DFT results

DFT (PBE) predicts that HfN (space group P63/mmc) (+2.4% strain applied along the [0001] axis) has a lowest q = 0 optical phonon frequency ν_opt (minus sign if imaginary) of 116.3 cm⁻¹. TPSS predicts that Ba2CdHgS4 (space group Pmn21) has a computed lowest direct bandgap of 1.583 eV. DFT (PBEsol) gives TaGe2Sb (space group R3m) (+3% biaxial strain in the (0001) plane) a volume of 20.9 A^3/atom. DFT (PBEsol) predicts that cubic antiperovskite Ca3SbN (+2% strain applied along the [110] axis) (remark: without LO-TO splitting) has a highest phonon wavenumber at q = 0 (without LO–TO splitting) of 329 cm⁻¹. DFT (PBE) gives Co3Pd (space group P-6m2) an electronic DOS in a window of about ±0.2 eV centered on the Fermi energy of 1.030 states/eV per atom, an average Fermi velocity of 2.877 10⁵ m/s, a near-EF spin polarization of -70.26 %, a max. atomic spin moment ms of 1.798 Bohr magnetons, a direction-averaged Drude plasma frequency of 5.823 eV and an in-plane Drude plasma frequency of 6.062 eV. DFT (PBE) gives SnPbS2 (space group Fd-3m) a volume of 26.6 A^3/atom. r2SCAN meta-GGA gives Ga4N2PAs (space group I-42m) a ρ of 5.362 g/cm³, an average distance from each atom to its closest neighbor of 2.123 Å, a unit cell dimension a of 5.049 Å, a unit-cell parameter c of 10.03 Å and an average Ga-site bond length (4 nearest neighbors) of 2.190 Å. DFT (PBE) gives Al2SeS (space group Pmn21) (-1% uniaxial strain along [001]) a unit cell dimension a of 3.748 Å, a unit cell dimension b of 5.861 Å, a unit-cell parameter c of 9.272 Å, a ρ of 2.690 g/cm³, an average distance from each atom to its closest neighbor of 2.353 Å and a shortest Se–neighbor distance in the first coordination shell of 2.435 Å.